monoclinic zirconium oxide in P21/c, no. 14, Ti_Zr-Ga_Zr complex, net charge -1 e by DFT-r2SCAN -> q_Bader(O) for one atom 4.4 Å from the defect center -1.32 e, q_Bader(Zr) for one atom 4.8 Å from the defect center 2.66 e, q_Bader(Zr) for one atom 5.5 Å from the defect center 2.66 e